Calculated properties

Crystal  Space group  Case  Method  Computed band-gap energy [eV]
orthorhombic ScHfZr2Ti4  Amm2  -  TM  0.00
SrPb2Te3  P-3m1  -  GW (G₀W₀@r2SCAN)  1.78
orthorhombic CrAsTe (100)  Pca21  9.4 Å thin film  HSE06 hybrid DFT  0.48
Cu2CrS4  P-42m  sheet, 3 layers  HISS  1.44